DFT results

LAK predicts that cubic cerium dioxide (+2% biaxial strain parallel to (001), zero out-of-plane strain) has a strain energy of 13.23 meV atom⁻¹ and a mean in-plane stress (negative in compression) of 8.177 GPa. PET-OMAD-S (machine-learned potential) predicts that YScIn2N4 (P4/mmm) (+3.6% biaxial strain in the (001) plane, other dimensions held) has a strain energy of 36.29 meV atom⁻¹ and a mean in-plane stress (negative in compression) of 11.71 GPa. EAM (force field) predicts that ZrNi5 (Cmmm) (+1.6% uniaxial strain along [010]) has a strain energy of 0.858 meV atom⁻¹ and a longitudinal stress in uniaxial tension (+) or compression (−) of 1.462 GPa. DFT-LDA predicts that CGe2Si5 (I-42m) (under +2.25% shear between [110] and [001]) has a strain energy of 2.579 meV atom⁻¹ and a shear component of the stress tensor of 2.144 GPa. DFT (PBEsol) gives MgCd4O5 (I-4) (-2.25% uniaxial strain along [001]) a strain energy of 0.621 meV atom⁻¹ and a longitudinal stress in uniaxial tension (+) or compression (−) of -0.538 GPa. GFN1-xTB (tight binding) gives silicon carbide (Cmmm) (+1.6% biaxial strain parallel to (001), zero out-of-plane strain) a strain energy of 6.729 meV atom⁻¹ and a mean in-plane stress (negative in compression) of 4.258 GPa. DFT (PBEsol) predicts that the magnesium zinc oxide Mg2ZnO3 (Immm) (under +3.6% shear between [010] and [100]) has a strain energy of 4.747 meV atom⁻¹ and a shear component of the stress tensor of 4.449 GPa. rigid-ion Morse (force field) predicts that titanium orthosilicate (F-43m) (biaxially strained by +1.5% in the (001) plane) has a strain energy of 2.435 meV atom⁻¹ and a mean in-plane stress (negative in compression) of 1.297 GPa. PET-OMAD-S (machine-learned potential) predicts that Mg4Pt3AuGa2 (C2) (+1% biaxial strain in the (001) plane) has a strain energy of 1.583 meV atom⁻¹ and a mean in-plane stress (negative in compression) of 1.422 GPa. r²SCAN+rVV10+SOC predicts that SnGe3SeTe3 (Pm) (biaxially strained by -1% in the (001) plane) has a strain energy of 1.366 meV atom⁻¹ and a mean in-plane stress (negative in compression) of -0.789 GPa. DFT (r2SCAN) predicts that ordered Sn0.25Ge0.625Si0.125 (P3m1) (ε_[0001] = +3%, uniaxial) has a strain energy of 9.432 meV atom⁻¹ and a longitudinal stress in uniaxial tension (+) or compression (−) of 3.890 GPa. PET-MAD-S 1.6 (machine-learned potential) gives the Ba-Mg-Al-Sn compound BaMgAlSn2 (I-4m2) (under +0.75% shear between [001] and [100]) a strain energy of 0.079 meV atom⁻¹ and a shear component of the stress tensor of 0.127 GPa. DFT (r2SCAN) predicts that GaAlIn4P2As4 (Cm) (biaxially strained by -1.5% in the (001) plane) has a strain energy of 5.316 meV atom⁻¹ and a mean in-plane stress (negative in compression) of -2.263 GPa. rVV10 gives Sb2S3 (P21/c) (-0.8% biaxial strain in the (010) plane) a strain energy of 0.716 meV atom⁻¹ and a mean in-plane stress (negative in compression) of -0.545 GPa. PET-OMat-S (machine-learned potential) predicts that ordered PbS0.8Te0.2 (R-3m) (biaxially strained by +2% in the (11-20) plane) has a strain energy of 5.936 meV atom⁻¹ and a mean in-plane stress (negative in compression) of 1.608 GPa. SevenNet-0 (machine-learned potential) predicts that the rubidium indium thallium selenide RbIn2TlSe4 (P-6m2) (biaxially strained by -2% in the (10-10) plane) has a strain energy of 3.401 meV atom⁻¹ and a mean in-plane stress (negative in compression) of -0.947 GPa. DFT (PBEsol) gives the potassium sodium titanium telluride K2Na2TiTe4 (C222) (biaxially strained by -1% in the (100) plane) a strain energy of 0.351 meV atom⁻¹ and a mean in-plane stress (negative in compression) of -0.150 GPa. DFT (PBEsol) gives Mg6GeO8 (Fm-3m) (biaxially strained by -1.5% in the (001) plane) a strain energy of 4.550 meV atom⁻¹ and a mean in-plane stress (negative in compression) of -4.775 GPa. PET-OMat-S (machine-learned potential) gives Cs2P2SO5 (Imm2) (-1% biaxial strain in the (001) plane) a strain energy of 0.443 meV atom⁻¹ and a mean in-plane stress (negative in compression) of -0.288 GPa. PET-OMat-S (machine-learned potential) gives Bi2O2S (P-3m1) (-2% biaxial strain in the (0001) plane) a strain energy of 6.664 meV atom⁻¹ and a mean in-plane stress (negative in compression) of -2.970 GPa. r²SCAN+SOC gives AuIn3As2Te2 (P-4m2) (+6.75% shear strain between [110] and [001]) a strain energy of 12.21 meV atom⁻¹ and a shear component of the stress tensor of 1.888 GPa. GFN1-xTB (tight binding) gives Al2GaPAs2 (P3m1) (biaxially strained by -1.2% in the (0001) plane) a strain energy of 2.746 meV atom⁻¹ and a mean in-plane stress (negative in compression) of -1.708 GPa. PET-OMat-S (machine-learned potential) gives ordered Ga0.75Al0.25N (R3m) (ε_[11-20] = -1.6%, uniaxial) a strain energy of 2.665 meV atom⁻¹ and a longitudinal stress in uniaxial tension (+) or compression (−) of -4.732 GPa. PET-OMAD-S (machine-learned potential) gives the hafnium tantalum niobium germanide Hf2TaNbGe2 (Immm) (under +4.5% shear between [001] and [010]) a strain energy of 6.892 meV atom⁻¹ and a shear component of the stress tensor of 2.797 GPa. DFT (PBEsol) predicts that the barium tin oxide Ba3Sn2O7 (Cmmm) (biaxially strained by -1% in the (001) plane) has a strain energy of 1.718 meV atom⁻¹ and a mean in-plane stress (negative in compression) of -1.840 GPa. optB88-vdW predicts that ordered Ga0.5Al0.5N (R3m) (biaxially strained by +3.6% in the (0001) plane) has a strain energy of 37.50 meV atom⁻¹ and a mean in-plane stress (negative in compression) of 14.15 GPa. rigid-ion Morse (force field) gives rock-salt zinc(II) oxide (ε_[001] = +0.75%, uniaxial) a strain energy of 0.392 meV atom⁻¹ and a longitudinal stress in uniaxial tension (+) or compression (−) of 1.817 GPa. CHGNet 0.3.0 (machine-learned potential) predicts that Ti6SeO5 (P-62m) (-1% biaxial strain in the (10-10) plane) has a strain energy of 0.849 meV atom⁻¹ and a mean in-plane stress (negative in compression) of -1.582 GPa. MACE-MPA-0 (machine-learned potential) predicts that CsCoS2 (Immm) (-3.6% uniaxial strain along [001], other dimensions held) (remark: doubtful: it relaxed to a cell whose proportions differ from the given one's by over 8%) has a strain energy of 2.146 meV atom⁻¹ and a longitudinal stress in uniaxial tension (+) or compression (−) of -0.677 GPa. rigid-ion Morse (force field) gives 2H-CuScO2 (+2% [0001] uniaxial strain, lateral dimensions fixed) a strain energy of 7.711 meV atom⁻¹ and a longitudinal stress in uniaxial tension (+) or compression (−) of 9.373 GPa. DFT-LDA gives spinel magnesium orthogermanate (+2% biaxial strain parallel to (001), zero out-of-plane strain) a strain energy of 9.586 meV atom⁻¹ and a mean in-plane stress (negative in compression) of 7.634 GPa. DFT (r2SCAN) gives BeMgGe2P4 (I-4) (biaxially strained by +2% in the (110) plane) a strain energy of 8.186 meV atom⁻¹ and a mean in-plane stress (negative in compression) of 3.256 GPa.